First-principles data

## Ag at the coincidence interface of Ru(0001) with bcc Ta(110), one solute atom per 0.76 nm², matched at 6:5 surface cells, rotated by 19.5°, Ta strained by 0.2% and -1.8%
DFT-r2SCAN results
remark: not checked against measurements; an idealized interface, with no sites tried inside the Ta; the conductor would break within itself first
surface segregation energy, substitutional solute in bulk Ru to the Ru fracture surface, negative if bound: -1.89 eV

## sulfur at the coincidence-lattice interface between the (0001) face of Ru and the (001) face of TiN, one solute atom per 1.01 nm², matched at 16:11 surface cells, rotated by 4.3°, TiN strained by 3.1% and -0.2%
DFT-r2SCAN results
remark: not checked against measurements; an idealized interface, with no sites tried inside the TiN
surface segregation energy, substitutional solute in bulk Ru to the Ru fracture surface, negative if bound: -4.84 eV